r2SCAN+D4 gives monoclinic Cl20FGeNb9O9 in #8 a volume of 21 Å³ per atom.

DFT-r2SCAN predicts that rhombohedral NaSn2As2 (sodium tin arsenide) in #166 has a root-mean-square Fermi velocity of 4.72 10⁵ m/s, a plasma frequency along a of 2.99 eV, a plasma frequency along b of 2.99 eV and a plasma frequency along c of 1.93 eV.

PBE0 gives RbTlEr4Ta2W4O24 in P2 a density of 8.47 g/cm³ and an energy above competing phases of 28 meV/atom.

r2SCAN+U predicts that cubic Zn2Ni3O8 (zinc nickel oxide) in #212 has a volume of 10 Å³ per atom.

DFT-r2SCAN gives orthorhombic BBe2O6Ta in #72 a volume of 9 Å³ per atom.

r2SCAN+rVV10 predicts that triclinic CaIn2Na10O16PdSc4 in #2 has a net moment of 0.0 μB per atom.

r2SCAN+rVV10 gives orthorhombic K2LiS2SbSe2 in #42 a volume of 26 Å³ per atom.

r2SCAN+rVV10 predicts that In2TeS4 in I4/m has a net moment of 0.0 μB per atom.

rev-vdW-DF2 gives GeN2S2O8F6 in C2/m a net moment of 0.0 μB per atom.

Boltzmann equation in r2SCAN+U predicts that CdV2O4 in I41/a (temperature: 300) (remark: without scattering by spins) has a mean lattice thermal conductivity at 300 K by the Boltzmann equation in r2SCAN+U of 10.85 W/(m K), a lattice thermal conductivity in its worst direction at 300 K by the Boltzmann equation in r2SCAN+U of 10.49 W/(m K) and a ratio of the best direction's lattice thermal conductivity to the worst's at 300 K by the Boltzmann equation in r2SCAN+U of 1.05.

DFT-r2SCAN gives BeSn(PO4)2 in C2 a net moment of 0.0 μB per atom.

r2SCAN with the coupling to phonons gives cubic perovskite BaNbO3 (spin-orbit: if heavy) a Sommerfeld coefficient γ in r2SCAN, with any correction for spin-orbit coupling of 3.53 mJ/(mol K²).

DFT-r2SCAN predicts that trigonal N9Si4TaW2 in #156 has a bulk modulus of 123 GPa.

DFT-PBEsol predicts that Mg6Rh3Sn in P4/mmm has a phonon-limited resistivity at 300 K along the best direction of 10.18 μΩ cm, a ratio of the highest to the lowest resistivity by direction of 1.34, a phonon-limited resistivity at 77 K by Ziman's formula of 2.19 μΩ cm, a rise of the phonon-limited resistivity with temperature at 300 K of 0.351 % per K, a Drude lifetime of the electrons at 300 K of 16.2 fs and a plasma energy in PBEsol of 5.21 eV.

DFT-r2SCAN predicts that SrThAsP in F-43m has an electronic permittivity by r2SCAN of 11.18.

DFT-PBEsol gives CInSc2 MAX phase a net moment of 0.0 μB per atom.

DFT-r2SCAN predicts that SrCdO2 in Pnma has a volume of 15 Å³ per atom.

DFT-r2SCAN gives the (0001) surface of rhombohedral Sc3Se4 (scandium selenide) in #166 a surface energy of 0.0 J/m².

r2SCAN+rVV10 predicts that triclinic Cl8S10Sn7Te3 in #1 has a shear modulus of 8 GPa and a Young's modulus of 22 GPa.

r2SCAN+rVV10 predicts that Mg2BeTeSe2 in P3m1 has a calculated band gap of 2.8 eV.

DFT-PBEsol predicts that the (10-10) trigonal Li-Pt-Ga compound LiPtGa surface in #164 has a work function of 2.8 eV.

DFT-r2SCAN predicts that orthorhombic O3RaSi in #19 has an energy of formation of -3.2 eV per atom.

DFT-HSE06 predicts that ZnPtTeO6 in P42nm has a calculated band gap of 2.2 eV.

DFT-HSE06 predicts that Cd2ZnGa3As3S3 in Pmm2 has a calculated least direct gap of 1.28 eV, a density of 4.89 g/cm³ and an energy above competing phases of 30 meV/atom.

DFT-HSE06 gives hexagonal MgAl2WN4 (magnesium aluminum tungsten nitride) in #194 a net moment of 0.0 μB per atom.

r2SCAN+rVV10 predicts that the (001) surface of Sn5PoTe4 in I4mm has a surface energy of 0.3 J/m².

r2SCAN+rVV10 gives Cs2InGaTe4 in Cc a volume of 41 Å³ per atom.

DFT-r2SCAN gives the (100) orthorhombic As3Ge2P surface in #25 a surface energy of 0.7 J/m².

DFT-HSE06 gives Ga2Al3SI9 in P1 a calculated least direct gap of 4.22 eV.

r2SCAN+rVV10 gives trigonal Sc2Cd2O (scandium cadmium oxide) in #164 a net moment of 0.0 μB per atom.

r2SCAN+rVV10 gives tetragonal InGa2AlSb4 (indium gallium aluminum antimonide) in #121 (temperature: 300) a lattice thermal conductivity in its best direction at 300 K by the Boltzmann equation in r2SCAN of 18.24 W/(m K), a mean lattice thermal conductivity with one isotope of each element at 300 K by the Boltzmann equation in r2SCAN of 17.52 W/(m K), a share of the heat-carrying phonons' scattering that is by four-phonon collisions at 300 K by the Boltzmann equation in r2SCAN of 15.5 %, a free path beyond which half of the heat is carried at 300 K by the Boltzmann equation in r2SCAN of 405.3 nm, a lattice thermal conductivity along a at 300 K by the Boltzmann equation in r2SCAN of 18.24 W/(m K) and a lattice thermal conductivity along b at 300 K by the Boltzmann equation in r2SCAN of 18.24 W/(m K).

r2SCAN+U gives rhombohedral Ba6Mn5O15 (barium manganese oxide) in #155 a density of 5.90 g/cm³ and an energy above competing phases of 1 meV/atom.